Calculated properties

spinel CuZr2S4, r2SCAN-relaxed structure by HSE06 + Boltzmann transport with a constant mean free path (remark: the same calculation in r2SCAN missed its lab check) -> ordinary weak-field Hall coefficient at 295 K (negative if electron-like) -8.24 ×10⁻¹⁰ m³/C
CuSe in Cmcm, no. 63, r2SCAN-optimized geometry with lattice parameters a < b < c by HSE06 + Boltzmann transport with a constant relaxation time (remark: the same calculation in r2SCAN missed its lab check on Hall coefficients for a constant mean free path; a component's sign depends on the scattering that is assumed; so anisotropic that a polycrystal's value can lie far from the mean) -> ordinary weak-field Hall coefficient at 295 K (negative if electron-like) (field along a) 0.141 ×10⁻¹⁰ m³/C, ordinary weak-field Hall coefficient at 295 K (negative if electron-like) (field along b) 6.18 ×10⁻¹⁰ m³/C, ordinary weak-field Hall coefficient at 295 K (negative if electron-like) (field along c) 7.39 ×10⁻¹⁰ m³/C, ordinary weak-field Hall coefficient at 295 K (negative if electron-like) (averaged over directions) 4.57 ×10⁻¹⁰ m³/C
CaBe2Ge2-type SrPt2As2, r2SCAN-relaxed structure by r2SCAN + Boltzmann transport with a constant relaxation time (remark: this method missed its lab check on Hall coefficients for a constant mean free path; so anisotropic that a polycrystal's value can lie far from the mean) -> ordinary weak-field Hall coefficient at 295 K (negative if electron-like) (field along a) 6.90 ×10⁻¹⁰ m³/C, ordinary weak-field Hall coefficient at 295 K (negative if electron-like) (field along c) -2.43 ×10⁻¹⁰ m³/C, ordinary weak-field Hall coefficient at 295 K (negative if electron-like) (averaged over directions) 3.79 ×10⁻¹⁰ m³/C
NiAs-type PtBi, r2SCAN-relaxed structure by LAK + Boltzmann transport with a constant relaxation time (remark: the same calculation in r2SCAN missed its lab check on Hall coefficients for a constant mean free path) -> ordinary weak-field Hall coefficient at 295 K (negative if electron-like) (field along a) -0.898 ×10⁻¹⁰ m³/C, ordinary weak-field Hall coefficient at 295 K (negative if electron-like) (field along c) -1.14 ×10⁻¹⁰ m³/C, ordinary weak-field Hall coefficient at 295 K (negative if electron-like) (averaged over directions) -0.979 ×10⁻¹⁰ m³/C
LuRhIn in Pnma, no. 62, r2SCAN-relaxed structure, b < a < c by PBEsol + Boltzmann transport with a constant mean free path (remark: the same calculation in r2SCAN missed its lab check; so anisotropic that a polycrystal's value can lie far from the mean) -> ordinary weak-field Hall coefficient at 295 K (negative if electron-like) (field along a) 4.22 ×10⁻¹⁰ m³/C, ordinary weak-field Hall coefficient at 295 K (negative if electron-like) (field along b) 2.56 ×10⁻¹⁰ m³/C, ordinary weak-field Hall coefficient at 295 K (negative if electron-like) (field along c) 2.39 ×10⁻¹⁰ m³/C, ordinary weak-field Hall coefficient at 295 K (negative if electron-like) (averaged over directions) 3.06 ×10⁻¹⁰ m³/C
LiRh2Si2 in P4/mbm, no. 127, r2SCAN-relaxed structure by LAK + Boltzmann transport with a constant relaxation time (remark: the same calculation in r2SCAN missed its lab check on Hall coefficients for a constant mean free path; the mean Hall coefficient's sign depends on the scattering that is assumed) -> ordinary weak-field Hall coefficient at 295 K (negative if electron-like) (field along a) 0.695 ×10⁻¹⁰ m³/C, ordinary weak-field Hall coefficient at 295 K (negative if electron-like) (field along c) -6.72 ×10⁻¹⁰ m³/C, ordinary weak-field Hall coefficient at 295 K (negative if electron-like) (averaged over directions) -1.78 ×10⁻¹⁰ m³/C
Li2LaTa2O7 in I4/mmm, no. 139, r2SCAN-relaxed structure by PBEsol + Boltzmann transport with a constant relaxation time (remark: the same calculation in r2SCAN missed its lab check on Hall coefficients for a constant mean free path; the mean Hall coefficient's sign depends on the scattering that is assumed; so anisotropic that a polycrystal's value can lie far from the mean; numerically unsure, as it hardly conducts in one direction) -> ordinary weak-field Hall coefficient at 295 K (negative if electron-like) (field along a) 14.0 ×10⁻¹⁰ m³/C, ordinary weak-field Hall coefficient at 295 K (negative if electron-like) (field along c) -8.89 ×10⁻¹⁰ m³/C, ordinary weak-field Hall coefficient at 295 K (negative if electron-like) (averaged over directions) 6.35 ×10⁻¹⁰ m³/C
Hf2S in P63/mmc, no. 194, r2SCAN-relaxed structure by r2SCAN+SOC + Boltzmann transport with a constant mean free path (remark: the same calculation in r2SCAN missed its lab check) -> ordinary weak-field Hall coefficient at 295 K (negative if electron-like) (field along a) -15.1 ×10⁻¹⁰ m³/C, ordinary weak-field Hall coefficient at 295 K (negative if electron-like) (field along c) 0.782 ×10⁻¹⁰ m³/C, ordinary weak-field Hall coefficient at 295 K (negative if electron-like) (averaged over directions) -9.84 ×10⁻¹⁰ m³/C
LuPtAs in P63/mmc, no. 194, r2SCAN-relaxed structure by HSE06 + Boltzmann transport with a constant mean free path (remark: the same calculation in r2SCAN missed its lab check; so anisotropic that a polycrystal's value can lie far from the mean) -> ordinary weak-field Hall coefficient at 295 K (negative if electron-like) (field along a) -7.49 ×10⁻¹⁰ m³/C, ordinary weak-field Hall coefficient at 295 K (negative if electron-like) (field along c) 26.6 ×10⁻¹⁰ m³/C, ordinary weak-field Hall coefficient at 295 K (negative if electron-like) (averaged over directions) 3.87 ×10⁻¹⁰ m³/C
NaCl-type HgTe, r2SCAN-relaxed structure by r2SCAN+SOC + Boltzmann transport with a constant mean free path (remark: the same calculation in r2SCAN missed its lab check; without dispersion, so weakly bound layers or chains may lie too far apart; the lattice has imaginary phonons at 295 K in one or more functionals; the mean Hall coefficient's sign depends on the scattering that is assumed) -> ordinary weak-field Hall coefficient at 295 K (negative if electron-like) 0.711 ×10⁻¹⁰ m³/C
osbornite (TiN), r2SCAN-relaxed structure by HSE06 + Boltzmann transport with a constant relaxation time (remark: the same calculation in r2SCAN missed its lab check on Hall coefficients for a constant mean free path) -> ordinary weak-field Hall coefficient at 295 K (negative if electron-like) -0.940 ×10⁻¹⁰ m³/C
YTe3 in Cmcm, no. 63, structure optimized with r2SCAN, axes chosen so that b > c > a by r2SCAN+SOC + Boltzmann transport with a constant relaxation time (remark: the same calculation in r2SCAN missed its lab check on Hall coefficients for a constant mean free path; without dispersion, so weakly bound layers or chains may lie too far apart; so anisotropic that a polycrystal's value can lie far from the mean; numerically unsure, as it hardly conducts in one direction) -> ordinary weak-field Hall coefficient at 295 K (negative if electron-like) (field along a) -9.07 ×10⁻¹⁰ m³/C, ordinary weak-field Hall coefficient at 295 K (negative if electron-like) (field along b) 0.520 ×10⁻¹⁰ m³/C, ordinary weak-field Hall coefficient at 295 K (negative if electron-like) (field along c) -14.5 ×10⁻¹⁰ m³/C, ordinary weak-field Hall coefficient at 295 K (negative if electron-like) (averaged over directions) -7.70 ×10⁻¹⁰ m³/C
La2Al3Ge4 in Cmce, no. 64, structure optimized with r2SCAN, axes chosen so that b > c > a by LAK + Boltzmann transport with a constant mean free path (remark: the same calculation in r2SCAN missed its lab check; the mean Hall coefficient's sign depends on the scattering that is assumed; so anisotropic that a polycrystal's value can lie far from the mean) -> ordinary weak-field Hall coefficient at 295 K (negative if electron-like) (field along a) -6.48 ×10⁻¹⁰ m³/C, ordinary weak-field Hall coefficient at 295 K (negative if electron-like) (field along b) 4.03 ×10⁻¹⁰ m³/C, ordinary weak-field Hall coefficient at 295 K (negative if electron-like) (field along c) -4.69 ×10⁻¹⁰ m³/C, ordinary weak-field Hall coefficient at 295 K (negative if electron-like) (averaged over directions) -2.38 ×10⁻¹⁰ m³/C
LaRu2Ge2 in I4/mmm, no. 139, r2SCAN-relaxed structure by HSE06 + Boltzmann transport with a constant mean free path (remark: the same calculation in r2SCAN missed its lab check; so anisotropic that a polycrystal's value can lie far from the mean) -> ordinary weak-field Hall coefficient at 295 K (negative if electron-like) (field along a) 2.76 ×10⁻¹⁰ m³/C, ordinary weak-field Hall coefficient at 295 K (negative if electron-like) (field along c) 1.34 ×10⁻¹⁰ m³/C, ordinary weak-field Hall coefficient at 295 K (negative if electron-like) (averaged over directions) 2.29 ×10⁻¹⁰ m³/C
CaRhSn2 in Cmcm, no. 63, structure optimized with r2SCAN, axes chosen so that b > c > a by LAK + Boltzmann transport with a constant relaxation time (remark: the same calculation in r2SCAN missed its lab check on Hall coefficients for a constant mean free path; a component's sign depends on the scattering that is assumed) -> ordinary weak-field Hall coefficient at 295 K (negative if electron-like) (field along a) 2.70 ×10⁻¹⁰ m³/C, ordinary weak-field Hall coefficient at 295 K (negative if electron-like) (field along b) 5.54 ×10⁻¹⁰ m³/C, ordinary weak-field Hall coefficient at 295 K (negative if electron-like) (field along c) 3.62 ×10⁻¹⁰ m³/C, ordinary weak-field Hall coefficient at 295 K (negative if electron-like) (averaged over directions) 3.95 ×10⁻¹⁰ m³/C
C15 SrPd2, r2SCAN-relaxed structure by HSE06 + Boltzmann transport with a constant relaxation time (remark: the same calculation in r2SCAN missed its lab check on Hall coefficients for a constant mean free path; the mean Hall coefficient's sign depends on the scattering that is assumed) -> ordinary weak-field Hall coefficient at 295 K (negative if electron-like) 1.40 ×10⁻¹⁰ m³/C
InTaSe2 in P-6m2, no. 187, r2SCAN-relaxed structure by HSE06 + Boltzmann transport with a constant mean free path (remark: the same calculation in r2SCAN missed its lab check; the lattice has imaginary phonons at 295 K in one or more functionals; a component's sign depends on the scattering that is assumed) -> ordinary weak-field Hall coefficient at 295 K (negative if electron-like) (field along a) 7.42 ×10⁻¹⁰ m³/C, ordinary weak-field Hall coefficient at 295 K (negative if electron-like) (field along c) 0.440 ×10⁻¹⁰ m³/C, ordinary weak-field Hall coefficient at 295 K (negative if electron-like) (averaged over directions) 5.09 ×10⁻¹⁰ m³/C
Ti3O in P312, no. 149, r2SCAN-relaxed structure by PBEsol + Boltzmann transport with a constant relaxation time (remark: the same calculation in r2SCAN missed its lab check on Hall coefficients for a constant mean free path; a component's sign depends on the scattering that is assumed) -> ordinary weak-field Hall coefficient at 295 K (negative if electron-like) (field along a) -9.39 ×10⁻¹⁰ m³/C, ordinary weak-field Hall coefficient at 295 K (negative if electron-like) (field along c) 1.89 ×10⁻¹⁰ m³/C, ordinary weak-field Hall coefficient at 295 K (negative if electron-like) (averaged over directions) -5.63 ×10⁻¹⁰ m³/C
CsCl-type LuRh, r2SCAN-relaxed structure by LAK + Boltzmann transport with a constant mean free path (remark: the same calculation in r2SCAN missed its lab check; the mean Hall coefficient's sign depends on the scattering that is assumed) -> ordinary weak-field Hall coefficient at 295 K (negative if electron-like) 0.567 ×10⁻¹⁰ m³/C
ScRhSi in Pnma, no. 62, r2SCAN-relaxed structure, b < a < c by r2SCAN+SOC + Boltzmann transport with a constant mean free path (remark: the same calculation in r2SCAN missed its lab check; the mean Hall coefficient's sign depends on the scattering that is assumed) -> ordinary weak-field Hall coefficient at 295 K (negative if electron-like) (field along a) 2.53 ×10⁻¹⁰ m³/C, ordinary weak-field Hall coefficient at 295 K (negative if electron-like) (field along b) 1.89 ×10⁻¹⁰ m³/C, ordinary weak-field Hall coefficient at 295 K (negative if electron-like) (field along c) -6.32 ×10⁻¹⁰ m³/C, ordinary weak-field Hall coefficient at 295 K (negative if electron-like) (averaged over directions) -0.634 ×10⁻¹⁰ m³/C
LuPd2Si in Pnma, no. 62, r²SCAN geometry, cell setting with c < b < a by r2SCAN+SOC + Boltzmann transport with a constant mean free path (remark: the same calculation in r2SCAN missed its lab check; so anisotropic that a polycrystal's value can lie far from the mean) -> ordinary weak-field Hall coefficient at 295 K (negative if electron-like) (field along a) -2.70 ×10⁻¹⁰ m³/C, ordinary weak-field Hall coefficient at 295 K (negative if electron-like) (field along b) -4.32 ×10⁻¹⁰ m³/C, ordinary weak-field Hall coefficient at 295 K (negative if electron-like) (field along c) -7.29 ×10⁻¹⁰ m³/C, ordinary weak-field Hall coefficient at 295 K (negative if electron-like) (averaged over directions) -4.77 ×10⁻¹⁰ m³/C
Ba3Pt4Al4 in Cmcm, r2SCAN structure, axes b < a < c by LAK + Boltzmann transport with a constant mean free path (remark: the same calculation in r2SCAN missed its lab check) -> ordinary weak-field Hall coefficient at 295 K (negative if electron-like) (field along a) -4.55 ×10⁻¹⁰ m³/C, ordinary weak-field Hall coefficient at 295 K (negative if electron-like) (field along b) -7.40 ×10⁻¹⁰ m³/C, ordinary weak-field Hall coefficient at 295 K (negative if electron-like) (field along c) 2.65 ×10⁻¹⁰ m³/C, ordinary weak-field Hall coefficient at 295 K (negative if electron-like) (averaged over directions) -3.10 ×10⁻¹⁰ m³/C
Au2Be in I4/mmm, no. 139, r2SCAN-relaxed structure by r2SCAN+SOC + Boltzmann transport with a constant relaxation time (remark: the same calculation in r2SCAN missed its lab check on Hall coefficients for a constant mean free path; the mean Hall coefficient's sign depends on the scattering that is assumed) -> ordinary weak-field Hall coefficient at 295 K (negative if electron-like) (field along a) -0.496 ×10⁻¹⁰ m³/C, ordinary weak-field Hall coefficient at 295 K (negative if electron-like) (field along c) -0.175 ×10⁻¹⁰ m³/C, ordinary weak-field Hall coefficient at 295 K (negative if electron-like) (averaged over directions) -0.389 ×10⁻¹⁰ m³/C
C15 LuNi2, r2SCAN-relaxed structure by r2SCAN+SOC + Boltzmann transport with a constant mean free path (remark: the same calculation in r2SCAN missed its lab check) -> ordinary weak-field Hall coefficient at 295 K (negative if electron-like) 0.969 ×10⁻¹⁰ m³/C